{"compound": "monoclinic HfO2", "system": "nearest-neighbor In_Hf–F_O pair, charge -1, spin 1/2, on the O site with 3 Hf at a mean 2.08 Å, about C1 symmetry, nucleus: Hf with 7 O at 2.06 to 2.24 Å, 4.01 Å from the atom with the most spin", "method": "DD-PBE0 on HSE06 geometries", "remark": "this charge is never the stable one", "net unpaired spin inside the atomic Voronoi polyhedron [electrons]": 0.015}
{"compound": "the reaction Si3H8* → SiH3SiHSiH3* + H* on Si-terminated TaSi2(10-12) precovered with 7.9 Br per nm²", "system": "1.53 nm² cell", "method": "harmonic transition-state theory on rev-vdW-DF2", "remark": "this method missed its lab check on clean surfaces' barriers; the surface itself rearranges; an adsorbed state may be short-lived; the layer has a lower arrangement that the search missed; the layer rearranges into a higher form than its reference, and a lower one may exist; may include a further rebuilding of the surface; only an estimate, as no saddle converged", "lg(k_rev/s⁻¹) at 300 °C, site-normalised, unit coverages": 2.8}
{"compound": "otherwise H-covered InN(0001)-2×2 with N adatoms", "system": "reaction Cl* + H* → HCl(g) (recombinative desorption) at an adatom and the nearest rest atom (N-H and In-Cl), 1.30 nm² cell", "method": "rev-vdW-DF2//r2SCAN+rVV10", "remark": "not checked against measurements; a structure isn't fully relaxed", "energy change of reaction, final state = separated products [eV]": 3.86}
{"compound": "HfC", "space_group": "Fm-3m", "system": "Nb on Hf's site", "method": "RPBE on r2SCAN geometries", "remark": "not checked against measurements", "dissolution energy of Nb with elemental bulk Nb and Hf as reference states [eV]": 0.55}
{"compound": "diffusion of the interstitial H along the Σ7 (321)[-111] symmetric tilt grain boundary in CsCl-type RuAl", "method": "r²SCAN", "remark": "not checked against measurements", "point-defect segregation energy from bulk RuAl (negative if exothermic) [eV]": -0.44}
{"compound": "Si(100)-2×1 surface saturated with H–Si–Si–NH2 dimers, all oriented the same way within a row", "system": "surface Si atom (bonded to N and 2 Si, and to N of the adsorbate; 1.2 Å below the adsorbate-free surface's top heavy atom) beside reacted NF3 (split into N (on Si) and 3 × F (on Si)), adsorption density 0.85 nm⁻²", "method": "HSE06 ΔSCF on r2SCAN+rVV10 geometries", "remark": "other products may be lower", "BE(Si 2p3/2) relative to E_vac of the surface prior to adsorption (single-line experimental calibration) [eV]": 104.59, "Si 2p3/2 chemical shift referenced to the substrate's own Si 2p3/2 line [eV]": 1.24}
{"compound": "amorphous multicomponent oxide with In, Ga and Zn cations in a mole ratio of 1:3:2", "system": "O atom (bonded to 3 Ga; 2.86 Å from the defect) at an O vacancy with one H 2.2 Å away (charge -1; as H on metal; the missing O was bonded to 3 Ga; the metals nearest to the vacant site are Ga at 1.6 Å, Ga at 1.6 Å, Ga at 2.5 Å, Ga at 3.2 Å and Ga at 3.3 Å)", "method": "HSE06 on r2SCAN geometries", "remark": "such values missed their lab check; a learned potential made the glass; metals trap two of the electrons, and in HSE06 such forms are almost never as stable as charge +1", "¹⁷O quadrupolar coupling constant C_Q [MHz]": 6.89}
{"compound": "amorphous multicomponent oxide with In, Ga and Zn cations in a mole ratio of 3:1:1", "system": "Ga atom (bonded to 4 O at 1.81 to 1.91 Å), sample 5, generated by quenching, no defect introduced", "method": "HSE06 on r2SCAN geometries", "remark": "such values missed their lab check; a learned potential made the glass", "⁷¹Ga NMR quadrupolar coupling parameter C_Q [MHz]": 19.8}
{"compound": "gaseous GeH3(hmds)", "system": "name: (bis(trimethylsilyl)amino)germane", "method": "binary-encounter-Bethe (BEB) theory on G0W0 levels//ωB97X-D3(BJ)", "remark": "not checked against measurements", "total ionization cross section at an incident electron energy of 10 eV [Å²]": 0.151, "total ionization cross section at an incident electron energy of 12 eV [Å²]": 1.04, "total ionization cross section at an incident electron energy of 15 eV [Å²]": 4.63, "total ionization cross section at an incident electron energy of 20 eV [Å²]": 12.8, "total ionization cross section at an incident electron energy of 30 eV [Å²]": 23.9, "total ionization cross section at an incident electron energy of 50 eV [Å²]": 31.9}
{"compound": "chlorinated α-Al2O3(0001), with 5.1 terminal Cl and 5.1 bridging OH per nm²", "system": "recoil ejection of OH from the surface, whole OH group kicked along the outward surface normal, 3 O–Al bonds to the surface, group's O atom 2.63 Å below the topmost atom, 1.37 nm² cell, 0 K", "method": "RPBE on r2SCAN geometries", "remark": "not checked against measurements", "single-point removal energy of neutral OH with no geometry optimization [eV]": 6.06}
{"compound": "intermetallic CoAl", "space_group": "Pm-3m", "system": "under uniaxial tension along [221], all other stress components relaxed", "method": "r²SCAN", "remark": "run without spin, though a magnetic state lies lower at the highest stress; past the first instability in r2SCAN", "stiffness of the softest long-wavelength acoustic mode at a tensile strain of 17.5% [GPa]": -2.2, "stiffness of the softest long-wavelength acoustic mode at a tensile strain of 20% [GPa]": -11.5}
{"compound": "amorphous phase of Ru45Si30N25", "system": "quenched from the liquid, stationary atoms", "method": "r2SCAN + Kubo-Greenwood on PBEsol geometries", "remark": "this method missed its lab check on glasses; the true value may be far higher, owing to localization; its elements have begun to separate, so it may depend on the cell's size; quenched so fast that a real film may be bonded otherwise; not fully relaxed; a learned potential made the glass", "residual dc resistivity [micro-ohm cm]": 322}
{"compound": "wurtzite ZnO", "system": "nearest-neighbor Li_Zn–Ag_Zn pair, charge-state-specific ground-state geometry", "method": "r²SCAN", "remark": "not checked against measurements", "relaxation volume of the defect with charge -1, electron chemical potential at the VBM [Å³]": 1.6, "trace of the relaxation volume tensor for q = -1, E_F at the CBM [Å³]": 0.0, "slope of defect formation energy vs. (001) biaxial tensile strain, charge state -1, Fermi level at VBM [meV/%]": 12, "strain sensitivity of the defect formation energy under [100] uniaxial tensile stress, signed minimum over orientations (q = -1, Fermi level at VBM) [meV/%]": 0, "upper limit over orientations of the formation energy vs. tensile strain slope, uniaxial stress along [100], charge -1, Fermi energy at the valence band edge [meV/%]": 5}
{"compound": "bond-breaking step SiIOCH(CH3)2* → CH3CH(CH3)O* + SiI* on C54-TiSi2(131) (a < b < c) terminated in Si/Ti", "method": "harmonic transition-state theory on r2SCAN+rVV10//rev-vdW-DF2", "remark": "the same calculation in rev-vdW-DF2 missed its lab check on barriers", "log10 k_f(200 °C) in s⁻¹": 7.9, "log10 k_f(300 °C) in s⁻¹": 8.8, "log10 k_f(400 °C) in s⁻¹": 9.4, "lg(k_rev/s⁻¹) at 300 °C, site-normalised, unit coverages": 6.6}
{"compound": "the reaction Si2H6* + I* → SiH3SiH2* + HI* on Si-terminated NbSi2(10-12) precovered with 5.2 I per nm²", "system": "1.53 nm² cell", "method": "r2SCAN+rVV10//rev-vdW-DF2", "remark": "the same calculation in rev-vdW-DF2 missed its lab check on clean surfaces' barriers; the layer rearranges into a higher form than its reference, and a lower one may exist; the barrier may be too high, as the path starts above the reactants' lowest state", "transition-state energy relative to the separately adsorbed products [eV]": 2.98}
{"compound": "gas-phase dissociative ionization e⁻ + ScCl2(OSiMe3) → ScCl(OSiMe3)⁺ (rearranged) + Cl + 2 e⁻", "method": "PBE0-D3(BJ)//ωB97X-D3(BJ)", "remark": "not checked against measurements", "thermochemical onset at 0 K [eV]": 11.22}